crystal; symmetry; theory; formation energy from the elements [eV/atom]
SnSiP2; I-42d; HSE; 0.07